At the r²SCAN level, ThCu₂Rb₂S₄ (C2/m) shows a Cu–S nearest-neighbor distance of 2.35 angstrom, a Th–S nearest-neighbor distance of 2.78 angstrom and a Rb–S nearest-neighbor distance of 3.31 angstrom.
At the r²SCAN level, Nb₁₁Al₂K₄O₂₀F (I4/mmm) shows an Al–O nearest-neighbor distance of 1.77 angstrom, a Nb–O nearest-neighbor distance of 2.06 angstrom, a Nb–F nearest-neighbor distance of 2.34 angstrom and a K–F nearest-neighbor distance of 2.71 angstrom.
At the r²SCAN level, Ga₃Sr (P6₃/mmc) shows a dNN(Ga–Ga) of 2.74 angstrom and a Sr–Ga nearest-neighbor distance of 3.27 angstrom.
At the r²SCAN level, ZnRhNiTa (F-43m) shows a Ni–Zn nearest-neighbor distance of 2.62 angstrom, a Ta–Ni nearest-neighbor distance of 2.62 angstrom and a Ta–Rh nearest-neighbor distance of 2.62 angstrom.